DFT results

1. InSe<sub>4</sub>Ta [Cmmm], using the BiTaSe<sub>4</sub> cell parameters: DFT-PBEsol avg. NN distance r<sub>NN</sub> 2.634 Å, mean In-site bond distance (CN = 6) 2.799 Å
2. cesium calcium fluoride [Pm-3m], using the CsPbF<sub>3</sub> cell parameters: DFT-PBEsol avg. NN distance r<sub>NN</sub> 2.607 Å, mean Ca-site bond distance (CN = 6) 2.407 Å
3. WVSe4 [P-6m2, #187], with the lattice vectors of WVS4: PBE+D3(BJ) avg. NN distance r<sub>NN</sub> 2.460 Å, mean Se-site bond distance (CN = 3) 2.460 Å
4. AgAlCu<sub>2</sub> [F-43m], using the AgCu<sub>2</sub>Sn cell parameters: DFT-r2SCAN avg. NN distance r<sub>NN</sub> 2.742 Å, mean Al-site bond distance (CN = 8) 2.742 Å